Calculated properties

compound & symmetry & theory & result \\
\hline
Si$_{6}$CSn$_{5}$ & C2 & DFT-PBEsol & highest zone-centre vibration of the computed cell 649.2 cm⁻¹ \\
RaSrPd$_{2}$O$_{6}$ & P3m1 & r2SCAN+D3(BJ) & highest zone-centre vibration of the computed cell 620.2 cm⁻¹ \\
Cs$_{3}$AuBr$_{2}$ & Immm & DFT-PBEsol & highest zone-centre vibration of the computed cell 77.76 cm⁻¹ \\
AlTeAt & P-1 & PET-MAD-S 1.6+D3(BJ) (machine-learned potential) & highest zone-centre vibration of the computed cell 379.6 cm⁻¹ \\
TiZr$_{2}$S$_{2}$Se$_{4}$ & C2/m & r2SCAN+D3(BJ) & highest zone-centre vibration of the computed cell 316.8 cm⁻¹ \\
Na$_{2}$LiWO$_{3}$F$_{3}$ & R3 & r2SCAN+D3(BJ) & highest zone-centre vibration of the computed cell 948.2 cm⁻¹ \\
Ba$_{2}$ZnAsP & Ima2 & DFT-HSE06 & highest zone-centre vibration of the computed cell 244.8 cm⁻¹; energy of mixing from Ba2ZnAs2 and Ba2ZnP2 in the Ibam structure 3.239 meV/atom \\
CuAgAl$_{2}$O$_{4}$ & I-4 & DFT-HSE06 & highest zone-centre vibration of the computed cell 805.1 cm⁻¹ \\
AgAlSeS & I212121 & DFT-PBEsol & highest zone-centre vibration of the computed cell 419.7 cm⁻¹; energy of mixing from AgAlSe2 and AgAlS2 in the I-42d structure 4.929 meV/atom \\
MgIn$_{2}$ZnF$_{6}$ & Fm-3m & HISS+SOC & highest zone-centre vibration of the computed cell 463.2 cm⁻¹; Poisson's ratio (Hill average) 0.315; longitudinal speed of sound in a polycrystal 4.870 km/s; transverse speed of sound in a polycrystal 2.533 km/s; elastic Debye temperature 351.3 K \\
wurtzite ZnS & P63mc & DFT-PBEsol & highest zone-centre vibration of the computed cell 340.2 cm⁻¹ \\
Ca$_{4}$O$_{4}$BrCl$_{3}$ & Cm & HSE06+D3(BJ) & highest zone-centre vibration of the computed cell 964.7 cm⁻¹; energy of mixing from CaOCl and CaOBr in the C2/m structure 1.211 meV/atom \\